DFT results

When CsRbPtSe2 (#44) is calculated with r2SCAN+rVV10, the electron effective mass along a is 0.47 mₑ, the effective electron mass in the b direction is 0.80 mₑ and the m_e* along c is 5.3 mₑ.
When SrYCuSeS2 (Cmcm) is calculated with r²SCAN, the electron effective mass along a is 0.39 mₑ, the m_e* along c is 1.1 mₑ and the effective electron mass in the b direction is 1.4 mₑ.